Computed values

The reaction [C2H3O2]* + Hf(NMe2)4 → NMe2* + [C2H3O2]Hf(NMe2)3 (Hf(NMe2)4 = tetrakis(dimethylamido)hafnium) at a full inhibitor layer of acetic acid (bound by AcOH + OH* → C2H3O2* + H2O; 0.7 per nm²) on amorphous SiO2 with a methylated surface, used as a model of SiOCH, having 2.8 Si-CH3 and 1.4 OH per square nanometer (surface cell area 1.45 nm²) was studied in r2SCAN+rVV10 (remark: an unconfirmed saddle; one patch of a glass that a learned potential made; the slab may have a lower form), where its Bader charge of the reacting Si atom at the transition state equals 3.31 e, its Bader charge of the reacting O atom at the transition state equals -1.41 e, its Bader charge of the reacting Hf atom at the transition state equals 2.43 e and its Bader charge of the reacting N atom at the transition state equals -1.26 e.
An O atom (bonded to 1 In, 1 Ga and 1 Zn at 1.82 to 2.15 Å) in low-density non-crystalline InGaZnO4 (mass density 4.75 g/cm³) (defect-free, melt-quenched sample 6) was studied in HSE06 on r2SCAN geometries (remark: such values missed their lab check; a learned potential made the glass), where its quadrupole coupling C_Q of ¹⁷O equals 4.03 MHz.
thermal ALD of RuSi on Ru/Si-terminated CsCl-type RuSi(110) from Ru(dmbd)(CO)3, then SiH3CH3 (doses: 10 Pa for 2 s then 100 Pa for 10 s, with 5 s purges, dmbd: 2,3-dimethylbutadiene) was studied in a mean-field microkinetic model on rev-vdW-DF2 (worse than guessing on published processes) (remark: this model missed its lab check; growth from the precursor alone may be false; the model has no sink for the precursor's carbon, so any that stays limits growth; no growth of RuSi, with solid C favoured; that may be false, as this functional puts deposition too far uphill; not yet steady), where its net Ru growth per cycle (200 °C) equals 0.00 atoms/nm², its net Si growth per cycle (200 °C) equals 0.0096 atoms/nm², its net Ru growth per cycle (300 °C) equals 0.010 atoms/nm² and its net Si growth per cycle (300 °C) equals 0.015 atoms/nm².
Within DFT-r2SCAN, wurtzite-phase ZnO with an uncompensated oxygen vacancy concentration of 4.17% of O sites (no external stress, supercell composition Zn48O46) (remark: not checked against measurements) is found to have a longitudinal sound speed along c at open circuit of 6.13 km/s.
Within RPBE//rev-vdW-DF2, the conversion of Mo(NH)F5* and H* to Mo(NH)F4* and HF* on the mixed Mo–N termination of β-Mo2N(001) (remark: this method puts whole depositions too far uphill) is found to have a reaction energy (each species adsorbed separately) of -0.74 eV.
Within a collision-limit estimate on PBE0-D3(BJ) with Lindemann falloff, the gas-phase reaction Al(acac)I2 → Al(CH3C(O)CHC(CH2)O)I2 + H (acac: acetylacetonate) (remark: not checked against measurements) is found to have a log10 of an upper bound on the rate constant in s⁻¹ (300 °C, in 100 Pa of N2) of -17.5.
a self-supporting (110)-cut sheet of orthorhombic HfO2 (polar space group Pmn2_1, No. 31) made up of 5 layers of cations (indexed with a = 3.4 Å, b = 5.1 Å, c = 3.8 Å, coverage of 2 H2O per 47 Å² on each surface) was studied in r2SCAN on r2SCAN+rVV10 geometries (remark: not checked against measurements; sensitive to the arrangement of H), where its magnitude of the difference between its faces' vacuum levels equals 0.03 eV.
an isolated pair of neutral O and Cs atoms (lowest electronic state found, head-on collision, by centre-of-mass energy) was studied in scalar-relativistic MP2 (remark: not checked against measurements), where its distance of closest approach (at 1 eV) equals 1.578 Å, its distance of closest approach (at 3 eV) equals 1.498 Å, its distance of closest approach (at 10 eV) equals 1.344 Å, its distance of closest approach (at 30 eV) equals 1.161 Å, its distance of closest approach (at 100 eV) equals 0.934 Å and its distance of closest approach (at 300 eV) equals 0.704 Å.